PBE0-D3(BJ)//ωB97X-D3(BJ) run on the product complex of the gas-phase protolysis Ni(CH2CHCH2)2 + HBr → Ni(CH2CHCH2)Br + CH3CHCH2, singlet (remark: not checked against measurements) finished: ΔH_298 with respect to the isolated reactants = -127.5 kJ/mol
ωB97M-V/C-PCM//B3LYP-D4 run on H3PO4 attack on a Ge(OH)3-OGe(OH)3 cluster representing GeO2 with Ge–O bond rupture in aqueous medium, 2 further explicit waters, etchant at 1 mol/L, associative path (remark: this method missed its lab check) finished: complexation free energy at 25 °C (reactant complex minus separated reactants) = 6.4 kJ/mol, free energy of the Ge–O bond-forming transition state TS1 relative to the isolated reactants at 25 °C = 11.2 kJ/mol, ΔG for forming the first intermediate, an adduct, from the separate reactants at 25 °C = 9.8 kJ/mol, Gibbs free energy change from the isolated reactants to the second transition state (hydrogen transfer) at 25 °C = 33.1 kJ/mol, G_rel of intermediate 2 (adduct, 25 °C, reference: reactants at infinite separation) = 14.6 kJ/mol, ΔG‡ for Ge-O bond cleavage via TS3 measured from the separated reactants at 25 °C = 19.0 kJ/mol
rev-vdW-DF2 run on HCl adsorbed on Ru(0001) precovered with 5.9 Cl per nm², 1.02 nm² cell (remark: this method missed its lab check on clean surfaces) finished: ΔE_ads (negative for stable adsorption) = -0.55 eV
r2SCAN on r2SCAN+rVV10 geometries run on 2H-MoSe2 (P63/mmc) substitutionally doped with iodine to 6.7×10²⁰ cm⁻³ (2.08% of the selenium sites), bulk layered crystal, periodic array of neutral dopants, at the undoped r2SCAN+rVV10 lattice, no spin-orbit coupling (remark: not checked against measurements) finished: energy shift of the top of the valence band on doping, with the cores of the host atoms lined up = -0.020 eV, retained spectral weight at the valence band maximum (VBM) = 99 %, fraction of the valence band edge state on iodine = 0.2 %, valence band edge spin splitting (minority minus majority) = 0.004 eV, change in CBM energy due to doping, with the host atom cores as reference = -0.082 eV, spectral weight retained by the conduction band edge = 86 %
DFT-PBEsol run on anatase TiO2 with 1 In for Ti and 1 Ta for Ti in 16 formula units, lowest arrangement found, stress-free, space group Pm, the ideal anatase cell's axes a ≤ b (remark: not checked against measurements; functionals disagree on whether it's polar; the cell is polar, so this may be a frozen ferroelectric's response; includes local shifts around the defects) finished: ionic dipole moment per unit volume from formal charges = 1.2 μC cm⁻²
r2SCAN + one-dimensional multiphonon theory with HSE06 coupling run on diamond cubic elemental silicon, Bi_Si-C_Si pair, net spin 0 μB at charge +1 and 1 μB at charge 0 (remark: from an extrapolated curve; near or past the s-wave limit, so it only shows fast capture; such values missed their lab check badly, and real capture can be far faster) finished: electron-capture cross section of the +1 charge state at room temperature, direct multiphonon process = 1.1e-13 cm²
PBEsol on HSE06 geometries run on monoclinic HfO2 (P21/c), In on Hf's site next to interstitial Cu, charge -1, spin 1/2, about C1 symmetry, nucleus: Cu with 3 O at 1.96 to 2.27 Å, 1 In at 2.58 Å and 3 Hf at 2.58 to 2.76 Å, part of the defect and with the most spin (remark: this charge is never the stable one) finished: net spin within the atom's Voronoi cell = 0.255 electrons
LAK on r2SCAN geometries run on amorphous In-Ga oxide (In:Ga = 1:5), O atom (neighbours Ga at 1.95 Å (which has 4 O), Ga at 1.98 Å (5 O), Ga at 2.01 Å (5 O), Ga at 2.27 Å (5 O); 3.87 Å from the defect) at an O vacancy (charge +2; the missing O was bonded to 1 In and 2 Ga; nearest metals Ga at 2.4 Å, Ga at 2.6 Å, In at 2.6 Å, In at 3.0 Å and Ga at 3.1 Å) (remark: such values missed their lab check; a learned potential made the glass; includes a lasting rearrangement of the glass) finished: ¹⁷O quadrupolar coupling constant C_Q = 3.47 MHz, quadrupole asymmetry parameter η = 0.43
r2SCAN+rVV10//rev-vdW-DF2 run on elementary step Hf(NH)Cl3* → Hf(NH)Cl2* + Cl* at the Hf/N-terminated (100) surface of HfN (remark: this method puts whole depositions too far uphill) finished: reaction energy E_rxn, non-interacting separate adsorbates = 0.63 eV
dielectric-dependent r2SCAN hybrid on r2SCAN geometries run on SiC (F-43m), interstitial Na at the perfect screw dislocation, Burgers vector 1/2⟨110⟩, line along ⟨110⟩, core structure: glide set, reconstructed with a double period, one defect per 12.3 Å of line (remark: the same calculation in r2SCAN missed its lab check in Si) finished: defect–dislocation interaction energy at defect charge q = +1, with attraction counted as positive = 3.55 eV
DFT (r2SCAN) run on amorphous GaZnO_x (Ga/Zn = 1/1), Ga atom (bonded to 4 O; 3.02 Å from the defect) at interstitial H (charge +1; as a hydroxyl; nearest metals Ga at 2.4 Å, Zn at 2.4 Å, Ga at 3.0 Å, Zn at 3.1 Å and Zn at 3.5 Å) (remark: not checked against measurements; a learned potential made the glass; without the cell's charged background, about 0.2 eV higher per unit of positive charge; with the core hole its sign may differ) finished: Ga 1s binding energy shift in the initial-state approximation, relative to the Ga mean in the pristine film = 0.10 eV, initial-state chemical shift of the Ga 1s XPS binding energy from the same atom's defect-free value = 0.06 eV
RPBE run on diffusion of the pair of substitutional Cl and a vacancy on Si sites along the Σ3 (112)[1-10] symmetric tilt grain boundary in fluorite CoSi2 (remark: not checked against measurements) finished: migration activation energy Ea,m parallel to [1-10] = 1.59 eV, migration activation energy Ea,m parallel to [11-1] = 2.49 eV, minimum migration barrier over directions, relative to the bulk value = -0.01 eV, migration barrier in the easiest direction minus the bulk's, plus the segregation energy = -1.49 eV